Computed values

## TaAu (P4/nmm), -1.2% uniaxial strain along [100]
HSE06 results
density of states N(E) averaged over approximately EF ± 0.2 eV: 0.584 states/eV per atom
average vF: 5.477 10⁵ m/s
longitudinal stress in uniaxial tension (+) or compression (−): -2.756 GPa

## Al5TaTi2 (Pmmm, No. 47)
MACE-MPA-0 (machine-learned potential) results
bulk modulus K: 135 GPa

## MnP-type nickel germanide, (010) plane strained biaxially by +1.6%
HSE06 results
remark: doubtful: the k-mesh, or the interpolation on it, may be too coarse
density of states N(E) averaged over approximately EF ± 0.2 eV: 0.205 states/eV per atom
⟨σ∥⟩ (tension positive): 1.779 GPa

## SnPb4S4Se (R-3m, No. 166), (0001) plane strained biaxially by -1%
GAM results
minimum optical phonon frequency ω_min at the Γ point (imaginary modes negative): -65.19 cm^-1

## In2AsBi (I-42d)
r2SCAN results
enthalpy of formation: -0.22 eV/atom

## Pb5Se4Te (R3m, No. 160)
AM05 results
electron effective mass: 0.39 m_0

## CdB (R-3m, No. 166)
HSE06 results
density of states N(E) averaged over approximately EF ± 0.2 eV: 0.204 states/eV per atom
average vF: 10.37 10⁵ m/s

## PtCoSi2 (Pmc21, No. 26)
HSE06 results
density of states N(E) averaged over approximately EF ± 0.2 eV: 0.110 states/eV per atom

## diniobium nitride (P42/mnm, No. 136)
LDA (VWN) results
density of states N(E) averaged over approximately EF ± 0.2 eV: 0.693 states/eV per atom

## Na2HOBr (P21/m, No. 11)
PBEsol results
bulk modulus K: 26 GPa

## Fe2LaSiP (I4mm, No. 107)
vdW-DF2 results
enthalpy of formation: -0.66 eV/atom

## MgGeS3 (R-3, No. 148)
PBEsol results
enthalpy of formation: -0.70 eV/atom

## CdBeO2 (I-42d, No. 122)
LDA results
calculated min. direct gap: 1.493 eV

## WMo3 (Immm)
PET-MAD-S 1.6 (machine-learned potential) results
enthalpy of formation: 0.00 eV/atom

## RhLiRb2Br6 (P-3m1, No. 164)
r2SCAN results
electron effective mass: 1.10 m_0

## WV4 (R-3m, No. 166), at 12 GPa
r²SCAN+SOC results
density of states N(E) averaged over approximately EF ± 0.2 eV: 1.312 states/eV per atom

## Mo3V2Hf (Cmmm, No. 65)
PBEsol results
density of states N(E) averaged over approximately EF ± 0.2 eV: 1.028 states/eV per atom
VRH shear modulus G: 54.38 GPa
modulus of elasticity (Hill average): 150.1 GPa
isotropically averaged Drude plasma energy: 6.869 eV
orientationally averaged ρλ figure of merit: 6.089 10⁻¹⁶ Ω m²
Poisson's ratio (Hill): 0.380

## VNbN (P31m, No. 157)
PBEsol results
ρ(300 K): 32.2 μΩ cm

## SnInAg (Ima2, No. 46)
HSE06 results
density of states N(E) averaged over approximately EF ± 0.2 eV: 0.363 states/eV per atom

## Ni5Mn (Cmmm, No. 65)
r2SCAN results
density of states N(E) averaged over approximately EF ± 0.2 eV: 0.668 states/eV per atom
spin polarization near the Fermi level: -55.19 %
maximum spin magnetic moment on a single atom: 3.618 Bohr magnetons

## NbZrP2 (R3m, No. 160)
HSE06 results
calculated bandgap energy: 0.00 eV

## CoFeTa4 (I422, No. 97), sheared by +1.5% between the [110] and [001] axes
SevenNet-0 (machine-learned potential) results
minimum optical phonon frequency ω_min at the Γ point (imaginary modes negative): 81.13 cm^-1

## lithium metavanadate (Cm, No. 8)
PBEsol results
static k value: 5.4
observed: LiVO3 (C2/c): static permittivity 20 (single crystal, along c)

## CaSr7P4 (R3m, No. 160)
HISS results
atomic volume: 42.2 Å^3/atom